Computed values

atomic I on Si-terminated tetragonal WSi₂(112) with 4.0 N(CH₃)₂ per nm² preadsorbed (supercell area of 1.24 nm²) was studied in RPBE//rev-vdW-DF2 (remark: the same calculation in rev-vdW-DF2 missed its lab check on clean surfaces), where its surface binding energy of the adsorbate, E_b (negative if bound) equals -1.73 eV and its adsorption energy difference from the bare surface (positive if weaker) equals 0.62 eV.
Within r2SCAN+rVV10, a single layer of SnS-type GeSe (at +4% strain along the zigzag axis with the other axis held, in a form that is relaxed from a start with the two planes slid opposite ways, and the metals close together between the chalcogens, on the polar form's lattice) (remark: not checked against measurements) is found to have a total-energy difference E − E(polar) of -49.23 meV per 4-atom cell.
Within HISS, a near-interface N vacancy complexed with 2 F atoms for Si₃N₄ on the polar faces of GaN (1.4 Å from the Si₃N₄/Ga-face GaN(0001) interface (interface 1), on the GaN side) (remark: one site in one model; shallow levels aren't counted; the defect moves or rebonds away from this site; a charge that is stable in HSE06 wasn't tried in r2SCAN) is found to have an equilibrium trap charge state with the Fermi level at E_v of GaN of 1 e and a q (E_F at GaN CBM) of -1 e.
HNMe2 adsorbed on fluorinated wurtzite ZnO(0001), with 5.6 bridging F per nm² (coverage 0.92 per nm², intact) was studied in rev-vdW-DF2//r2SCAN+rVV10 (remark: not checked against measurements; the slab has an unscreened polarization field; a bond of the surface opens), where its adsorption energy, negative when adsorption is favourable equals -1.55 eV.
Within LAK on r2SCAN geometries, an O atom (bonded to 1 In and 2 Ga; 2.82 Å from the defect) at an O vacancy holding two H (charge +2; as one H on metal and a hydroxyl; the missing O was bonded to 2 Ga; nearest metals Ga at 1.8 Å, Ga at 2.0 Å, Ga at 2.7 Å, In at 3.3 Å and In at 3.5 Å) in amorphous In-Ga oxide (In:Ga = 1:2) (remark: such values missed their lab check; a learned potential made the glass) is found to have a C_Q (e²qQ/h) of ¹⁷O of 4.35 MHz.
Within LC-ωPBE-D3(BJ)/SMD//B3LYP-D4 with no outer waters and a literature proton hydration energy, the one-electron reduction of aqueous [VCl₅(H₂O)] to [VCl₅(H₂O)]⁻ (remark: the same calculation in ωB97M-V/SMD missed its lab check; the method's mean absolute error on like measurements is 0.44 V) is found to have an E⁰ vs. standard hydrogen electrode of 2.89 V.
incorporated water (one molecule, as H2O or two hydroxyls) in amorphous In-Ga-Zn-O with [In]:[Ga]:[Zn] = 1:1:4 (at a site beside a void where it rests at charge 0 as two hydroxyls, with O bonded to Zn at 2.06 Å, Zn at 2.14 Å, In at 2.20 Å, and O bonded to Zn at 2.06 Å, In at 2.20 Å) was studied in hybrid DFT (HSE06) (remark: a learned potential made the glass; not checked against measurements, and a related check on crystals missed; one site in one model; includes a lasting rearrangement of the glass), where its energy change on splitting the molecule into two hydroxyl groups equals -1.32 eV.
Within r2SCAN-D4//ωB97X-D3(BJ), dissociative electron ionisation of isolated Nb(CF₃)Cl₄ to Nb(CF₃)Cl₃⁺ + Cl + 2e⁻ (cation rearranged) (remark: not checked against measurements) is found to have a thermochemical reaction threshold ΔE(0 K) of 11.19 eV.
A Sr substitutional on Mo (Sr_Mo) in hexagonal molybdenum ditelluride was studied in r2SCAN+rVV10 with HSE06 band edges, where its highest thermodynamically stable charge state equals 0.00 e and its lowest stable net charge equals -2 e.
[MoO₂(C₇H₄O₃)(OH)(H₂O)]- in aqueous media (distorted octahedral, singlet, ligand bound by 1 carboxyl O and 1 phenolic O; ligand, in any protonation state: salicylate) was studied in B3LYP-D4/C-PCM with no outer waters, where its maximum harmonic frequency ω_max equals 3840 1/cm.
Within r2SCAN+rVV10, a single F atom on freestanding graphene with a pore formed by removing one C₆ ring and replacing the 6 edge atoms with N (remark: not checked against measurements; roughly relaxed, and needn't be a minimum or a saddle) is found to have an energy relative to the free atom held at the neck of the widest channel of -0.29 eV.
Within PBE0-D3(BJ)/SMD//B3LYP-D4, Hf-O bond breaking in the cluster Hf(OH)₃-OY(OH)₂(H₂O), modelling doped or mixed HfO₂, by OH⁻ in aqueous solution (hydrolysis reaction, 3 additional explicit waters, etchant concentration 1 mol/L) (remark: this method missed its lab check; the metal has fewer neighbors than in many solids, so may react far more easily than its film; the metal may hold too few waters; ωB97M-V's barriers on metals are below measured ones; forms with a further bridge, which can be much lower, were left out) is found to have a Gibbs free energy of activation ΔG‡ at 25 °C for the greatest climb from the reactants or any previously reached minimum of 54.5 kJ mol⁻¹ and a log10 of the reaction rate per bond in 1/s from the Eyring equation at 25 °C with 1 M etchant of 3.2.
Within r2SCAN+rVV10, GeCl₄/m-HfO₂(1̄11) (clean surface) (0.76 intact molecules per nm²) (remark: at best metastable, as a reacted form is lower in r2SCAN+rVV10) is found to have a shortest adsorbate–surface Cl–Hf distance of 2.59 Å, a shortest adsorbate–surface Ge–O distance of 1.74 Å and a largest Δd(Ge-Cl) on adsorption of 0.376 Å.
The etch step *MoO2Cl + *Cl → MoO2Cl2(g) (the Mo is an adatom, and takes Cl from the terrace) on Mo(110) with 3.6 Cl per nm² on its terrace (1.12 nm² cell) was studied in RPBE//r2SCAN+rVV10 (remark: not checked against measurements), where its reverse barrier height referenced to the adsorbed products equals 0.08 eV.
Within PBEsol on HSE06 geometries, Hf on Y's site next to interstitial H in cubic Y2O3 [Ia-3] (charge -1, spin 1/2, on the Y site with 6 O at a mean 2.28 Å, about C1 symmetry, nucleus: Y with 6 O at 2.24 to 2.39 Å, 3.81 Å from the atom with the most spin) is found to have a Voronoi spin population of the atom of 0.121 electrons.
the gas-phase dissociative ionization e⁻ + Ti(NMe2)(OH) → Ti(OH) + NMe2⁺ (rearranged) + 2 e⁻ was studied in B2GP-PLYP-D3(BJ)//ωB97X-D3(BJ) (remark: not checked against measurements; a ground state's spin is unsure), where its thermochemical reaction threshold ΔE(0 K) equals 9.43 eV.
Within LC-ωPBE-D3(BJ)/SMD//B3LYP-D4, the aqueous cleavage of the Si-Sb bond of SiF3-SbH2 (a cluster model of antimony-doped silicon) by HF2⁻ (3 further explicit waters, etchant at 1 mol/L, associative path) (remark: this method missed its lab check; the vibrations don't confirm a saddle) is found to have a free energy at 25 °C of the third activated complex (cleavage of the Si-Sb bond) with the separated reactants taken as zero of 17.5 kJ mol⁻¹.
the GaS/Ga₂Te₃ heterobilayer with polar α-In₂Se₃-type Ga₂Te₃ (2×2/(√3×√3)R30°, strained polar layer, change when its dipole is switched from away from GaS to toward it) was studied in optB86b-vdW (remark: not checked against measurements), where its shift of the electrostatic potential in the vacuum above relative to that in the vacuum below equals 1.382 V, its CBO change (GaS minus polar layer) equals -0.702 eV and its change in the interlayer electrostatic potential offset (mean over GaS atoms minus mean over polar-layer atoms) equals 0.664 V.
Al substituting for Si near the interface of nitrided SiO₂ with 4H-SiC(112̄0) (distance 2.1 Å from interface 1 into 4H-SiC) was studied in hybrid DFT (HSE06) (remark: one site in one model; this method missed its lab check), where its E_t − E_v (0/-1), 4H-SiC equals 0.27 eV.
Within DFT (r2SCAN), an extra Hf atom in amorphous Ti42Si8N50 (relaxed from the largest voids, mean over sites) (remark: this method missed its lab check; a learned potential made the glass; some hops end in hardly any well; single hops understate the barrier to diffusion) is found to have a smallest single-jump activation barrier of 1.85 eV and an E_sol at the saddle point of the easiest hop, referenced to bulk Hf of 0.22 eV.
A Cl atom (bonded to W, and to 2 Rh of the surface; one of 2 alike) of intact adsorbed WCl5 on adsorbate-free Rh (111) facet (adsorption density 1.01 nm⁻²) was studied in r2SCAN on r2SCAN+rVV10 geometries (remark: includes a rearrangement of the slab; may be in another magnetic state; at best metastable, as a reacted form is lower), where its Bader atomic charge q(Cl) in the electronic ground state equals -0.46 e, its QTAIM charge of Cl in the presence of the core hole, including the hole's charge equals -0.02 e and its change in adsorbate Bader electron population from the ground state to the core-hole state (overestimates electron transfer) equals 0.72.
Bi on Zr's site in amorphous Zr41Si11N48 (mean over sites) was studied in DFT (r2SCAN) (remark: not checked against measurements; a learned potential made the glass; some hops differ from the host atom's; sites were chosen for an easy hop of the host's atom), where its attractive interaction energy with a neighbouring Zr vacancy (negative if repulsive) equals -0.23 eV.
Within HSE06//r2SCAN+rVV10, initially bare Si(111), with adatoms and rest atoms (2×2), after adsorbing 5.2 Cl per nm² (1.53 nm² cell) (remark: a rebuilt layer, which a real surface needn't reach; r2SCAN+rVV10 missed its lab check on level shifts) is found to have a valence band edge of the top half of the slab, referenced to the vacuum level of -5.95 eV and a conduction band minimum of the slab's upper half relative to vacuum of -4.52 eV.
An H atom (neighbours In at 1.79 Å (which has 5 O), In at 1.86 Å (4 O); nearest O at 2.42 and 2.47 Å) at an O vacancy holding two H (charge 0; as two H on metals; the missing O was bonded to 1 In, 2 Ga and 1 Zn; nearest metals Ga at 1.7 Å, Zn at 1.8 Å, In at 2.2 Å, Ga at 3.1 Å and In at 3.7 Å) in amorphous In-Ga-Zn oxide (In:Ga:Zn = 2:1:1) was studied in HSE06 on r2SCAN geometries (remark: such values missed their lab check, which had only other elements; a learned potential made the glass), where its quadrupolar coupling C_Q(²H) equals 0.078 MHz and its EFG asymmetry parameter η equals 0.33.
Within HSE06 on r2SCAN geometries, a Zn atom (with a share of the trapped electrons; neighbours O at 2.00, 2.02 and 2.03 Å; nearest metal In at 2.58 Å; 2.36 Å from the defect) at interstitial H (charge -1; as a hydroxyl; nearest metals Zn at 2.4 Å, Ga at 2.4 Å, Zn at 2.4 Å, Zn at 2.7 Å and Ga at 3.1 Å) in amorphous mixed oxide of indium, gallium and zinc in the atomic proportions 2:1:3 (remark: such values missed their lab check; a learned potential made the glass; it may ionize in a larger cell; metals trap two of the electrons, and in HSE06 such forms are almost never as stable as charge +1) is found to have a C_Q(⁶⁷Zn) of 31.8 MHz and an EFG asymmetry parameter η of 0.07.
Within transition-state theory on PBEsol with r2SCAN+rVV10's prefactor, a H adatom on Au(111) (remark: the same calculation in r2SCAN+rVV10 missed its lab check on barriers; only a scale, as the barrier is under 3 kT) is found to have a jump rate per path along the easiest diffusion direction at 25 °C of 1e+12 s⁻¹, a jump rate per path along the easiest diffusion direction at 100 °C of 1.6e+12 s⁻¹, a jump rate per path along the easiest diffusion direction at 250 °C of 2.9e+12 s⁻¹ and a jump rate per path along the easiest diffusion direction at 400 °C of 3.9e+12 s⁻¹.
a thermal MoCl₅–Si₂H₆ ALD cycle for MoSi₂ on the Mo/Si-terminated (110) face of tetragonal MoSi₂ (doses: 10 Pa for 2 s then 100 Pa for 10 s, with 5 s purges) was studied in a mean-field microkinetic model on RPBE//rev-vdW-DF2 (worse than guessing on published processes) (remark: this model missed its lab check; some by-products' volatility is assumed; etching; that may be false, as this functional puts deposition too far uphill; the amount may depend on the film's assumed reach; etching may be this functional's error), where its net Mo atom uptake per ALD cycle at 400 °C equals -0.27 atoms/nm² and its net Si atom uptake per ALD cycle at 400 °C equals -0.55 atoms/nm².
An ordered monolayer of the carboxylic acid C12H22O2 (R-COOH → RCOO* + ½ H2, R = undec-10-enyl) on clean NiAl(110) surface (surface density 4.33 molecules per nm², 1 in each cell) was studied in rev-vdW-DF2 (remark: this kind of calculation missed its lab check; such tilts were far too large), where its tail-group tilt (from surface normal) equals 39 deg.
An O atom (bonded to 2 In and 1 Ga; 3.15 Å from the defect) at interstitial H (charge -1; as a hydroxyl; nearest metals Zn at 2.4 Å, In at 2.7 Å, In at 2.8 Å, In at 2.8 Å and Ga at 3.4 Å) in amorphous mixed oxide of indium, gallium and zinc in the atomic proportions 4:2:3 was studied in HSE06 on r2SCAN geometries (remark: such values missed their lab check; a learned potential made the glass; it may ionize in a larger cell; metals trap two of the electrons, and in HSE06 such forms are almost never as stable as charge +1; includes a lasting rearrangement of the glass), where its C_Q (e²qQ/h) of ¹⁷O equals 4.79 MHz.
Sr on Cd's site in zinc-blende CdS [F-43m] was studied in DD-RSH-CAM (remark: a charge may not be stable; a further charge may be stable), where its highest thermodynamically stable charge state equals 2 e and its lowest stable net charge equals 0.00 e.
the gas-phase protolysis Al(CH3CH(CH3)O)(CH3)2 + PH3 → Al(CH3)2(PH2) + CH3CH(CH3)OH was studied in transition-state theory with Eckart tunneling on ωB97M-V//ωB97X-D3(BJ) (remark: this method missed its lab check on rates), where its log10 of the bimolecular rate constant in cm³/(molecule·s) at 100 °C (high-pressure limit) equals -25.1, its log10 of the bimolecular rate constant in cm³/(molecule·s) at 200 °C (high-pressure limit) equals -22.8, its log10 of the bimolecular rate constant in cm³/(molecule·s) at 300 °C (high-pressure limit) equals -21.2 and its log10 of the bimolecular rate constant in cm³/(molecule·s) at 400 °C (high-pressure limit) equals -20.0.
scandium trialuminide [Pm3̄m] (L12, pulled along [210], free to relax laterally and in shear) was studied in RPBE (remark: not checked against measurements), where its ε_eng at peak tensile stress equals 17.5 %.